Simulation summary

According to LDA, wurtzite-type GaN with zinc substituted on 8.33% and silicon on 8.33% of the cation sites (uniform switching path through layered-hexagonal, (0001) film, ε_biax = -2%, one quasirandom Ga40Zn4Si4N48 cell) (remark: the same calculation in r2SCAN+rVV10 missed its lab check; real films switch at far lower fields) has an intrinsic coercive field from max. dE/dP along the path, forward switching of 53.7 MV/cm and an ideal coercive field from the steepest point of the switching energy profile, backward of 55.6 MV/cm. According to HSE06 on r2SCAN+rVV10 geometries, (Na, Y) co-doped layered hexagonal ZnO with 16.7% Na and 16.7% Y on the cation sites, layers held flat (fully relaxed, single Zn32Na8Y8O48 SQS) (remark: not checked against measurements) has a ΔE_VBM with respect to the wurtzite phase (aligned at anion sites) of -0.19 eV and a CBM relative to wurtzite CBM (aligned at the anions) of 0.07 eV. At the PW6B95-D3(BJ)//ωB97X-D3(BJ) level, the gas-phase protolysis Ni(CH2CHCH2)Cp + PH3 → Ni(CH2CHCH2)(PH2) + CpH (remark: the same calculation in ωB97M-V missed its lab check on activation energies; the saddle lies below the separated products) shows a ΔH‡ (298 K, singlet path, vs. separated reactants) of 95.7 kJ/mol. At the binary-encounter-Bethe (BEB) theory on G0W0 levels//ωB97X-D3(BJ) level, gaseous RuI2(CO) (name: carbonyldiiodoruthenium) (remark: not checked against measurements) shows an electron-impact TICS at 10 eV of 0.344 Å², an electron-impact TICS at 12 eV of 2.27 Å², an electron-impact TICS at 15 eV of 5.62 Å², an electron-impact TICS at 20 eV of 10.0 Å², an electron-impact TICS at 30 eV of 15.6 Å² and an electron-impact TICS at 50 eV of 19.1 Å². At the RPBE//rev-vdW-DF2 level, the SiH3N(CH3)2* → N(CH3)2* + SiH3* step on Si-terminated CoSi2(111) already holding 1.8 PF3* per nm² (1.12 nm² surface supercell) (remark: a lower path may have been missed; the reactant is unbound in this method, so this means little) shows an activation barrier relative to the adsorbed reactant of 0.45 eV. According to LC-ωPBE-D3(BJ)/SMD//B3LYP-D4, the aqueous cleavage of the Si-Si bond of SiH3-SiH3 (a cluster model of silicon) by water (4 further explicit waters, in pure water, associative path) (remark: this method missed its lab check; in ωB97M-V/SMD it lies below a neighboring minimum, so is no barrier from that side) has a free energy of TS1 with respect to the isolated reactants at 25 °C (Si–O formation with 2 H transfers) of 114.1 kJ/mol. At the r2SCAN on HSE06 geometries level, a Ca atom occupying an Al lattice site neighboring a Ca atom occupying an Al lattice site in aluminium nitride (AlN) (charge +1, spin 3/2, about C1 symmetry, nucleus: Al with 4 N at 1.85 to 1.90 Å, 3.54 Å from the atom with the most spin) (remark: the ground state is unsure) shows a Voronoi atomic spin population ρ of -0.007 electrons. According to HSE06 on r2SCAN geometries, silicon interstitial at the C-core Lomer edge dislocation in carborundum (SiC) (No. 216) (Burgers vector 1/2⟨110⟩, line along ⟨110⟩, glide plane (001), core structure: 5/7 ring, one defect per 12.3 Å of line) (remark: not checked against measurements; an electronic state is unsure; the crystal between the cell's cores is strongly sheared) has a ground-state charge of the core-segregated defect with EF at the middle of the band gap of 0.00 e, a stable q (bulk site, EF − EV = Eg/2) of 3 e, a charge transition level ε(+2/0) at the dislocation core, relative to the bulk VBM of 1.03 eV, a Fermi level above the bulk VBM at which the defect in the bulk changes between charge states +3 and +2 of 1.75 eV and a Fermi level above the bulk VBM at which the defect in the bulk changes between charge states +2 and 0 of 1.85 eV. At the HSE06 ΔSCF on r2SCAN+rVV10 geometries level, a Sb atom (in C2H6O2Sb; bonded to 2 O, and to O of the surface) of the adsorbed product of the step O-Sb(OEt)2* + H2O → O-Sb(OH)(OEt)* + EtOH (earlier: Sb(OEt)3 binds at O-H and loses OEt as EtOH) on α-cristobalite SiO2(101) with 4.9 single silanols per nm² (coverage 0.61 per nm²) (remark: not checked against measurements; the product may have lower forms; less sure, as electrons probably drifted into a level that the hole pulls down) shows a core-level Sb 3d5/2 binding-energy shift (relative to Sb bonded to 3 O in gaseous Sb(OEt)3) of 0.92 eV. At the r2SCAN level, ferroelectric orthorhombic ZrO2 (space group Pca21) with 1.56% of the anion sites occupied by N and 1.56% by H (cell and ions relaxed to zero stress, Zr32O62NH cell, single-domain state, 1 along the long axis, 3 along P measured from the fluorite phase) (remark: not checked against measurements) shows a piezoelectric stress constant e33 of -1.27 C/m2, a piezoelectric stress constant e31 of -1.80 C/m2, a piezoelectric stress constant e32 of -1.82 C/m2, a piezoelectric stress constant e15 of -0.29 C/m2 and a piezoelectric stress constant e24 of 0.69 C/m2. According to r2SCAN+rVV10, a surface Mo atom (bonded to H and 10 Mo; level with the adsorbate-free surface's top heavy atom; one of 2 alike) beside reacted SiH2(NEt2)2 (split into C8H21N2Si (on Mo) and H (on Mo)) on bare (110)-oriented molybdenum surface (adsorbate coverage of 0.65 per nm²) (remark: other products may be lower) has an internuclear distance of the molybdenum-hydrogen bond of 1.88 Å, a minimum bond distance r_min(Mo–Mo) of 2.64 Å and a longest Mo–Mo bond of 3.17 Å. At the HSE06 ΔSCF on r2SCAN geometries level, a Ga atom occupying a Hf lattice site neighboring a C atom occupying an O lattice site in hafnium zirconate (HfZrO4) (No. 7) (polar orthorhombic phase, Hf and Zr in alternate (001) planes, charge +3, on the O site with 2 Zr at 2.04 to 2.16 Å and 1 Hf at 2.13 Å, atom: Ga with 4 O at 1.83 to 2.16 Å and 1 C at 1.94 Å, part of the defect) (remark: such values missed their lab check, which had only other elements) shows a Ga 2p core-level binding energy shift relative to substitutional Ga on the Hf site in charge state -1 of 0.02 eV. According to PBEsol on r2SCAN+rVV10 geometries, a shorted thin-film capacitor of wurtzite-structured Al0.67Sc0.33N(0001) with Ti-terminated TiN(111) as top and bottom electrodes (thickness 8 cation planes, minority-cation zigzag chains, B1 TiN at the film's in-plane lattice, abrupt single-domain model, top electrode's interfacial metal atoms all swapped for W, P pointing up, toward the top interface) (remark: the same calculation in HSE06 missed its lab check; the electrode is strained by up to 5.6%; an electrode reconstructed) has a Schottky barrier for electrons ΦBn (P away from the contact) of 0.52 eV, an electron injection barrier at the electrode to which the polarization points of 1.18 eV, a hole barrier height for polarization directed away from the interface of 2.35 eV and a p-type Schottky barrier with polarisation pointing towards the interface of 1.69 eV. According to r2SCAN with HSE06 band edges, a Ni interstitial in Al8SbAs7 (No. 216) (chemically ordered alloy, elemental reservoirs (Δμi = 0 for all species)) (remark: a lower state may be missing; not checked against measurements) has a midgap formation energy of 1.24 eV and a favoured charge state with the Fermi energy at the middle of the band gap of 0.00 e. At the HSE06 on r2SCAN geometries level, an O atom (bonded to 2 In and 2 Ga; 2.33 Å from the defect) at interstitial H (charge +1; as a hydroxyl; nearest metals Ga at 2.5 Å, Ga at 2.5 Å, Ga at 2.8 Å, Ga at 2.8 Å and In at 3.0 Å) in amorphous oxide with a metal composition of In:Ga:Zn = 1:4:1 (remark: such values missed their lab check; a learned potential made the glass) shows a ¹⁷O C_Q of 2.66 MHz. At the binary-encounter-Bethe (BEB) theory on G0W0 levels//ωB97X-D3(BJ) level, gaseous SiF3(NHMe) (name: trifluoro(methylamino)silane) (remark: this method missed its lab check) shows a peak total electron-impact ionisation cross-section of 10.6 Å².